| formula | case | theory | remark | segregation energy from the same sort of site in bulk CuAl2 (negative if bound) (most stable site) [eV] |
|---|---|---|---|---|
| Ta substituting for Cu at the (112)[1-10] symmetric tilt grain boundary in θ-CuAl2 | solute coverage 1.21 atoms/nm² | DFT-PBEsol | not checked against measurements; may include another fault beside the boundary; a lower structure may exist | -1.36 |